Calculated properties

In experiments on Mg0.5Zn0.5O (alloy), the band gap is 4.5 eV (film). With DFT (LDA), we obtain for monoclinic MgZnO<sub>2</sub> (Cm, monoclinic) ((010)-plane biaxial strain: +2%) a calculated band gap of 1.6 eV.